{"compound": "Nb2IrS6", "space_group": "C2/m", "method": "r2SCAN+D3(BJ)", "cell volume per atom [Å3/atom]": 19}
{"compound": "Hf3Zr9O4", "space_group": "R32", "system": "F_O (next to 3 Hf and 3 Zr), 1/8 substitution", "method": "r2SCAN", "lattice parameter a [Å]": 5.646, "cell parameter along the c axis [Å]": 31.09, "average nearest-neighbor distance at the 6-coordinate dopant site [Å]": 2.343, "per-atom volume change ΔV/V0 [%]": 0.657}
{"compound": "Ag4SnSiS2Te4", "space_group": "Cm", "method": "PBEsol", "cell volume per atom [Å3/atom]": 27}
{"compound": "Cd2HgO3", "space_group": "R-3m", "method": "HSE06", "remark": "doubtful: it includes the strain energy of another functional's geometry", "formation energy [eV atom⁻¹]": -0.8}
{"compound": "SrLa4", "space_group": "I4/mmm", "method": "PBEsol", "K0 [GPa]": 22}
{"compound": "Hf2Zr2NbN5", "space_group": "C2", "system": "W_Zr (site 1 of 2), 1/6 substitution", "method": "HISS", "DOS within ~0.4 eV of EF [states/eV per atom]": 0.218}
{"compound": "CoPt2Cu", "space_group": "R3m", "method": "EAM (force field)", "minimum optical phonon frequency ω_min at the Γ point (imaginary modes negative) [cm⁻¹]": 60.50}
{"compound": "Nb12MoAl3", "space_group": "Pmmm", "system": "Ga_Al (site 1 of 2), 1/6 substitution", "method": "OFR2", "remark": "doubtful: it includes the strain energy of another functional's geometry", "energy of substitution [eV]": -0.1}
{"compound": "OsOF3", "space_group": "Cmcm", "system": "sheet, 1 layer", "method": "rev-vdW-DF2", "energy of cleavage [J/m2]": 0.4}
{"compound": "CuHg2BSe4", "space_group": "I-4", "system": "Cd_Cu, 1/5 substitution", "method": "r2SCAN+SOC", "energy of substitution [eV]": 0.0}
{"compound": "PdSeI2(0 1 0) slab", "space_group": "P-1", "system": "19.0 Å thick layer", "method": "LDA", "remark": "doubtful: it includes the strain energy of another functional's geometry", "surface energy [J/m2]": 0.5}
{"compound": "Au2Cu13", "space_group": "P-1", "method": "r2SCAN", "lattice parameter a [Å]": 5.765, "lattice parameter b [Å]": 5.824, "cell parameter along the c axis [Å]": 6.373}
{"compound": "Pd2AgCu3(1 0 1) slab", "space_group": "P4/mmm", "system": "8.5 Å thick layer", "method": "r2SCAN", "average nearest-neighbor distance ⟨dNN⟩ [Å]": 2.550, "slab thickness between the outermost nuclei [Å]": 7.332, "shortest interatomic distance d_min [Å]": 2.487}
{"compound": "BaZn", "system": "(110) film, approx. thickness 11 Å, Zr instead of the outermost Ba", "method": "MS-PBEl", "DOS within ~0.2 eV of EF [states/eV per atom]": 1.082}
{"compound": "YHfGe", "space_group": "P4/nmm", "system": "Sc_Hf, 1/8 substitution", "method": "r2SCAN+SOC", "energy of substitution [eV]": -0.2}
{"compound": "Ag2CuPS4", "space_group": "Aem2", "method": "r2SCAN", "conduction-band effective mass [m_e]": 0.23}
{"compound": "chalcopyrite zinc germanium diarsenide", "space_group": "I-42d", "system": "Ta_Ge, 1/8 substitution", "method": "DD-RSH-CAM", "calculated HOMO-LUMO energy gap ΔEHL [eV]": 0.531, "net μ_spin per cell [Bohr magnetons]": 1, "largest local magnetic moment (spin contribution) [Bohr magnetons]": 0.613}
{"compound": "YAlO2S", "space_group": "P4mm", "method": "sX-LDA", "calculated largest gap near EF [eV]": 4.127, "calculated HOMO-LUMO energy gap ΔEHL [eV]": 4.127}
{"compound": "SrCaCr2O8(1 0 0) slab", "space_group": "I-4m2", "system": "7.4 Å thick layer", "method": "PBEsol+U", "remark": "doubtful: it includes the strain energy of another functional's geometry", "surface energy [J/m2]": 0.3}
{"compound": "RaPdO2", "space_group": "Cmcm", "method": "LDA", "remark": "doubtful", "average electronic part of the relative permittivity": 5.519, "direction-averaged n(0)": 2.349}
{"compound": "RhCo2Ni", "space_group": "P3m1", "system": "(11-20) surface, 6.4 Å film", "method": "HSE06", "magnetization M [Bohr magnetons per atom]": 1.5}
{"compound": "Mg3RuRh2Sn3", "space_group": "P-62m", "system": "neutral V_Mg, 27-atom cell, μi = μi(pure element)", "method": "PBEsol", "formation energy [eV]": 2.0}
{"compound": "Fr2Pd3Te4", "space_group": "Fmmm", "method": "r2SCAN+D3(BJ)", "calculated largest gap near EF [eV]": 0.826, "calculated HOMO-LUMO energy gap ΔEHL [eV]": 0.826}
{"compound": "CsKNH5", "space_group": "Cm", "method": "PBEsol", "calculated density [g/cm^3]": 2.295, "average nearest-neighbor distance ⟨dNN⟩ [Å]": 1.692, "lattice parameter a [Å]": 9.576, "lattice parameter b [Å]": 4.117, "cell parameter along the c axis [Å]": 7.312, "interaxial angle β in the conventional cell [degrees]": 106.5}